Within PBE0-D3(BJ)/SMD//B3LYP-D4, the aqueous cleavage of the Si-Si bond of SiH(NH2)2-SiH3 (a cluster model of silicon-rich nitride) by F⁻ (3 additional explicit H₂O, etchant at 1 mol L⁻¹, associative reaction path) (remark: this method missed its lab check) is found to have a Gibbs energy of the reactant complex relative to the separated reactants (25 °C) of 32.3 kJ/mol, a Gibbs energy of the first transition state relative to the separated reactants (Si-F forms, 25 °C) of 46.5 kJ/mol, a Gibbs energy of the first intermediate relative to the separated reactants (adduct, 25 °C) of 32.7 kJ/mol, a Gibbs energy of the second transition state relative to the separated reactants (Si-Si breaks, 25 °C) of 55.8 kJ/mol, a Gibbs energy of the second intermediate relative to the separated reactants (with the bond broken and a new group on the center, 25 °C) of 39.3 kJ/mol and a Gibbs energy of the third transition state relative to the separated reactants (H transfer, 25 °C) of 58.8 kJ/mol. a polar Pca2_1 HfO2(111) slab between the (0001) faces of two rhenium electrodes shorted together (monodomain layer 6 cation planes thick, abrupt junctions, hcp Re strained to be commensurate with it, P taken as the difference from cubic fluorite) was studied in r2SCAN+rVV10 (remark: the same calculation in HSE06 missed its lab check), where its electron barrier (interface that the polarization points away from) equals 1.92 eV, its electron barrier (interface that the polarization points toward) equals 2.11 eV, its hole barrier (interface that the polarization points away from) equals 3.02 eV and its hole barrier (interface that the polarization points toward) equals 2.83 eV. Within CCSD(T)//ωB97X-D3(BJ), the gas-phase conversion of SiHFI2 to SiF2I2 via protonolysis by HF with release of H2 (remark: the same calculation in ωB97M-V missed its lab check on activation energies; its basis overbinds saddles with such heavy atoms, so the barrier is probably too low) is found to have an activation enthalpy at 298 K (from separated reactants, singlet path) of 143.1 kJ/mol. Within r2SCAN molecular dynamics, the recoil ejection of F from the surface of α-Al2O3(0001), clean to start with, with oxygen replaced by 2 fluorine atoms at 0.7 per nm² (14.97 eV primary knock-on atom F, 2.33 Å deeper than the outermost atom, 3 F–Al bonds to the slab, directed along the normal toward vacuum, 1.37 nm² cell, 0 K, one simulation) is found to have a rise of the F (at 4.42 fs) of 0.54 Å, a rise of the F (at 9.07 fs) of 1.07 Å, a rise of the F (at 13.37 fs) of 1.52 Å, a rise of the F (at 19.34 fs) of 2.03 Å, a rise of the F (at 26.07 fs) of 2.52 Å and a rise of the F (at 34.82 fs) of 3.08 Å. Within DFT-HSE06, Si in place of C close to the boundary between the SiO2 film and the 4H-SiC(1-100) substrate (on the 4H-SiC side, 5.6 Å from interface 2, site with 4 Si nearest neighbors) (remark: one site in one model; one charge is only metastable; this method missed its lab check) is found to have a transition level above valence band of 4H-SiC (+2/+1) of -0.20 eV, a transition level below conduction band of 4H-SiC (+2/+1) of 3.33 eV, a transition level above valence band of amorphous SiO2 (+2/+1) of 2.29 eV and a transition level below conduction band of amorphous SiO2 (+2/+1) of 5.18 eV. Within RPBE at r2SCAN's lattice, C on B's site next to O on N's site in BN in F-43m (charge +1, C3v symmetry) is found to have a mean distance from C to 3 N neighbours (for the defect's C) of 1.450 Å and a mean distance from O to 3 B neighbours (for the defect's O) of 1.538 Å. gaseous BH2(OH2) (name: aquadihydridoboron) was studied in B2GP-PLYP-D3(BJ)//ωB97X-D3(BJ) (remark: not checked against measurements; the neutral has a lower form; this method's vertical and adiabatic electronic energies are in an impossible order, so at least one is poor), where its adiabatic electron affinity (the anion is in loosely held pieces) equals 3.55 eV. Rh-site Ta at the [1-10] symmetric tilt Σ3 (111) grain boundary in CsCl-type RhAl (A = 0.61 nm² per solute) was studied in DFT-r2SCAN (remark: not checked against measurements), where its segregation energy from a substitutional site in bulk RhAl (negative if bound) (most stable site) equals -1.73 eV. the gas-phase ligand exchange SiH(N(CH3)2)3 + AlCl3 → SiCl(N(CH3)2)3 + AlHCl2 was studied in r2SCAN-D4//ωB97X-D3(BJ) (remark: not checked against measurements; the saddle lies below the separated products), where its activation enthalpy at 298 K (from separated reactants, singlet path) equals 12.7 kJ/mol. Within DFT-r2SCAN, cleavage on the (100) plane of CaF2 in Fm-3m (fluorite-type structure, a cut that shares one atomic plane's atoms between the two sides, with F outermost on both sides) (remark: this cut was chosen for its relaxed work, and a flat one may break fewer bonds) is found to have a traction (at a rigid opening of 1.4 Å) of 9.96 GPa, a traction (at a rigid opening of 1.9 Å) of 5.14 GPa, a traction (at a rigid opening of 2.6 Å) of 1.96 GPa and a traction (at a rigid opening of 3.6 Å) of 0.52 GPa. A C_O-Mg_Hf pair in hafnium zirconium oxide HfZrO4 in No. 7 (polar orthorhombic phase, Hf and Zr in alternate (001) planes, charge -2, at a 3-fold site of O, C1 symmetry, atom: the defect's C, with 1 O, 2 Zr, 1 Hf and 1 Mg as neighbours) was studied in DFT-r2SCAN, where its on-site force constant (stiffest axis, with all other atoms held) equals 23.5 eV/Å², its on-site force constant (middle axis, with all other atoms held) equals 17.7 eV/Å² and its on-site force constant (softest axis, with all other atoms held) equals 11.2 eV/Å². Within DD-PBE0 on HSE06 geometries, a Be_Ga-Mg_Ga pair in β-Ga2O3 in No. 12 (charge -1, spin 1/2, on the Ga site with 4 O at a mean 1.84 Å and the Ga site with 6 O at a mean 2.00 Å, about C1 symmetry, nucleus: O with 1 Be at 1.73 Å, 1 Ga at 1.91 Å and 1 Mg at 2.17 Å, with the most spin) is found to have an isotropic ¹⁷O hyperfine coupling a of -57.9 MHz, an axial ¹⁷O hyperfine coupling b (A∥ = a + 2b) of -128 MHz, a quadrupole coupling eQVzz/h of ¹⁷O of -12.9 MHz and a net spin on the atom (in its Voronoi cell) of 0.844 electrons. the anation of [V(H2O)6]³⁺ by NO3⁻ in aqueous medium to yield [V(NO3)(H2O)5]²⁺ and H2O (ligand, in any protonation state: nitrate) was studied in r2SCAN-D4/SMD//B3LYP-D4 with no outer waters (remark: the same calculation in ωB97M-V/SMD missed its lab check; the method's mean absolute error on like measurements is 10.1 log units), where its log10 of the binding constant at 25 °C equals 7.5. A surface Co atom (bonded to 9 Co, and to O of the adsorbate; 0.1 Å above the adsorbate-free surface's top heavy atom; one of 2 alike) beside intact adsorbed EtCOOH on clean Co(0001) (surface coverage 1.19 nm⁻²) was studied in r2SCAN+rVV10, where its shortest bond length Co-Co equals 2.44 Å, its longest bond length Co-Co equals 2.54 Å and its bond length Co-O (to the adsorbate) equals 2.20 Å. Within DD-PBE0, N on O's site in amorphous Ga-Zn oxide (Ga:Zn = 1:2) (mean over sites) (remark: a learned potential made the glass; not checked against measurements, and a related check on crystals missed; a single hole may be bound too weakly) is found to have a transition level below conduction band (+1/0) of 1.92 eV, a transition level below conduction band (0/-1) of 1.62 eV, a transition level above valence band (+1/0) of 2.06 eV and a transition level above valence band (0/-1) of 2.37 eV. Within RPBE//r2SCAN+rVV10, the reaction Hf(acnac)3* + Cl* → Hf vacancy + HfCl(acnac)3(g) (acnac = 4-iminopent-2-en-2-olate) at a top Hf atom (originally bonded to 4 O and 3 Cl) on chlorinated monoclinic HfO2(-111) surface at a Cl coverage of 9.2 nm⁻² (1.31 nm² supercell) (remark: not checked against measurements; includes the strain of a crowded layer; may include a rearrangement of the surface) is found to have a desorption energy of the etch product of -1.84 eV. Within DFT-r2SCAN, S on C's site at the threading edge (a-type) dislocation in SiC in P63mc (4H polytype, Burgers vector 1/3⟨11-20⟩, line along [0001], glide plane (1-100), lowest core structure found, one defect per 10.1 Å of line) (remark: this method missed its lab check in Si; may not be converged with the cell's size; a better reconstructed core would probably bind less) is found to have a binding energy to the dislocation (positive if they attract, Fermi level 0.69 eV above the valence band) of 3.52 eV and a binding energy to the dislocation (positive if they attract, Fermi level 1.38 eV above the valence band) of 4.64 eV. In-doped wurtzite GaN with In on 16.7% of cation sites ((0001) film with εxx = εyy = +2% in the film plane, one Ga40In8N48 SQS supercell, all dipoles reversed together via the layered hexagonal structure) was studied in r2SCAN+rVV10 (remark: this method missed its lab check; real films switch at far lower fields), where its intrinsic coercive field from the path's steepest slope (forward) equals 36.5 MV/cm and its intrinsic coercive field from the path's steepest slope (backward) equals 36.6 MV/cm. Within DD-PBE0 on HSE06 geometries, a Ta_Zr-Y_Zr pair in monoclinic ZrO2 in No. 14 (charge -1, spin 1/2, about C1 symmetry, nucleus: Ta with 7 O at 2.01 to 2.24 Å, part of the defect and with the most spin) is found to have a net spin on the atom (in its Voronoi cell) of 0.632 electrons. Interstitial H (charge 0; as H on metal; nearest metals Zn at 1.7 Å, Zn at 1.7 Å, Ga at 2.7 Å, Zn at 3.1 Å and In at 3.2 Å) in amorphous phase of In-Ga-Zn-O with 1:1:2 cation stoichiometry was studied in DFT-HSE06 (remark: not checked against measurements; a learned potential made the glass; the structure isn't a minimum in HSE06), where its energy relative to the mean of the two neighbouring charge states (positive if this form is never stable, counting only the hydride at -1) equals 2.18 eV. An Al_Ge-Al_Ge pair in Ge (spin-polarized, total moment 1 μB at charge state -1 and 0 μB at charge state -2) was studied in DFT-HSE06 (remark: the pair isn't bound at some charges), where its transition level above valence band (-1/-2) equals 0.33 eV and its transition level below conduction band (-1/-2) equals 0.46 eV. Within DFT-PBEsol, a 4-atom Nb cluster on bare TiC(100) (lowest form found, unreacted with the surface) (remark: the same calculation in r2SCAN+rVV10 missed its lab check; the program warned about an electronic state) is found to have a binding energy per atom against free atoms (positive if bound) of 6.52 eV. Mo(NH2)(PF3)(ads) on β-Mo2N(001) (Mo/N-term.) was studied in rev-vdW-DF2 (remark: some starts fell apart, so it may be short-lived), where its shortest bond from adsorbate P to surface Mo equals 2.24 Å, its Mo-F bond length within the adsorbate equals 2.25 Å and its Mo-P bond length within the adsorbate equals 2.72 Å. Within DFT-r2SCAN, an O atom (bonded to 1 In, 1 Ga and 2 Zn; 2.47 Å from the defect) at an O vacancy holding one H (charge +1; as H on metal; the missing O was bonded to 2 Ga and 2 Zn; nearest metals Ga at 1.8 Å, Ga at 1.9 Å, Zn at 2.5 Å, Zn at 2.7 Å and Zn at 3.3 Å) in amorphous phase of In-Ga-Zn-O with 1:1:4 cation stoichiometry (remark: not checked against measurements; a learned potential made the glass; includes a lasting rearrangement of the glass; without the cell's charged background, about 0.2 eV higher per unit of positive charge; with the core hole its sign may differ) is found to have an initial-state O 1s binding-energy shift (relative to its element's mean in the defect-free film) of 0.29 eV and an initial-state O 1s binding-energy shift (relative to the same atom without the defect) of 0.36 eV. F at an interstitial site in amorphous In-Zn oxide (In:Zn = 2:1 at. ratio) was studied in HSE06 (relaxed in HSE06) (remark: a learned potential made the glass; not checked against measurements; a lower hop is often missed; one hop doesn't show how mobile it is), where its standard deviation over sites of the lowest single-hop barrier (charge -1, F moves to another place) equals 0.43 eV. Within ωB97X-D3(BJ), the product complex of the gas-phase silylation Co(tmeda)Cl2 + SiH2Cl2 → Co(SiHCl2)(tmeda)Cl + HCl (quartet; tmeda: tetramethylethylenediamine) is found to have an entropy at 298 K and 1 bar relative to the separated reactants of -158.9 J/(mol K), a total Hirshfeld charge on the first reactant's atoms of 0.20 e and a net spin population on the first reactant's atoms of 2.88. A free-standing 0.62 nm diameter [10-10] nanowire of Ta2N in P-3m1 (12 atoms per repeat, as Ta8N4, in a competing spin state with moments of up to 0.12 μB that sum to 0.84 μB) was studied in PBEsol on rescaled r2SCAN geometries, where its relative energy per 12-atom cell (above its spin state with moments of up to 0.05 μB that sum to 0.34 μB) equals -0.006 eV. Within r2SCAN+rVV10, Ag_4 cluster on β-Si3N4(10-10) with 4.5 NH2 and 4.5 NH groups per nm² (lowest total energy among the structures sampled, no cluster-surface reaction) (remark: this method missed its lab check) is found to have a binding energy per atom against isolated adatoms (positive if bound) of 1.25 eV, an energy per atom relative to the bulk metal of 1.20 eV, a binding energy per atom against free atoms (positive if bound) of 1.97 eV and an energy to split into adsorbed clusters of 2 and 2 atoms of 0.66 eV. Within PBEsol on r2SCAN+rVV10 geometries, a free-standing Hf0.5Zr0.5O2 slab (parent phase: polar orthorhombic Pca21, orientation: (001), cation layers: 6) (polar axis c, Hf and Zr in alternate planes, 1×2 cell, with 2 × (OH⁻ added on the positive face and H⁺ added on the negative face), doped with 1 Ce for Hf per 53 Å² cell, dopants in the outermost cation layer at the polarization's negative face) (remark: the same calculation in r2SCAN+rVV10 missed its lab check) is found to have a segregation energy from the film's middle (negative if favorable) of -0.914 eV per Ce. Within HSE06 + one-dimensional multiphonon theory, a P_Ga center in gallium phosphide GaP (spin-polarized, total moment 0 μB at charge state 0 and 1 μB at charge state -1) (remark: such values missed their lab check badly, and real capture can be far faster) is found to have a direct multiphonon capture cross-section at 300 K (electron capture at charge 0) of 3.8e-14 cm², a direct multiphonon capture cross-section at 150 K (electron capture at charge 0) of 6.9e-14 cm², a direct multiphonon capture cross-section at 450 K (electron capture at charge 0) of 2.6e-14 cm², a direct multiphonon capture coefficient at 300 K (electron capture at charge 0) of 7.2e-07 cm³/s and an activation energy of the capture cross-section near 300 K (electron capture at charge 0) of -0.02 eV. Within r2SCAN+rVV10, the band of the rock of SiH3 bonded to O (2 modes per cell) at the reacting site before the step O-H* + O-SiH3* → (O)2SiH2* + H2 (earlier: SiH3(NiPr2) binds at O-H and loses NiPr2 as HNiPr2) on a-InGaZnO4 surface at a coverage of 6.9 OH/nm² (1.2 nm² surface cell) (remark: such values missed their lab check in r2SCAN+rVV10; one small patch, and a learned potential made the glass) is found to have a harmonic wavenumber of the band's lowest mode of 720 cm-1, a harmonic wavenumber of the band's highest mode of 742 cm-1, a harmonic wavenumber (as seen by a field normal to the surface) of 736 cm-1 and a harmonic wavenumber (as seen by a field parallel to the surface) of 728 cm-1. Within detailed balance with unit sticking on rev-vdW-DF2, CH3CH2CH3 adsorbed on Co/Si-terminated CoSi2(110) (remark: this method missed its lab check on binding energies) is found to have a log10 of the desorption rate constant in s⁻¹ (200 °C) of 11.6, a log10 of the desorption rate constant in s⁻¹ (300 °C) of 12.2 and a log10 of the desorption rate constant in s⁻¹ (400 °C) of 12.5.